First-principles data

GaSb (gallium(III) antimonide) (F4̄3m, cubic), four-layer hexagonal inclusion on (111), for the two interfaces together by PBEsol on r2SCAN geometries => change in electron potential energy across the fault in the direction of the cation face -0.037 eV
GaP (gallium monophosphide) (P6₃mc, hexagonal), four-layer cubic inclusion on (0001), for the two interfaces together by HSE06 on r2SCAN geometries => change in electron potential energy across the fault in the direction of the cation face -0.004 eV